Simulation summary

DFT (PBE) predicts that tetragonal HfN5Nb2Ta2 (space group I4mm) (+1.5% biaxial (001) strain at constant perpendicular cell length) has a mean in-plane stress, positive in tension of 11.13 GPa.
DFT-LDA gives LiAg7 (space group Fm-3m) (+1.6% uniaxial strain along [110], other dimensions held) a mean distance to the nearest neighbour of 2.814 Å, a shortest distance from Ag to its first shell of neighbours of 2.814 Å and a longest distance from Ag to its first shell of neighbours of 2.859 Å.
Tersoff (force field) gives orthorhombic ordered Ge0.1Si0.9 (space group Imm2) a bulk modulus of 95 GPa.
MACE-MPA-0 (machine-learned potential) predicts that trigonal CaCd2O4Zn (space group P3m1) has an elastic constant C44 of 20.49 GPa.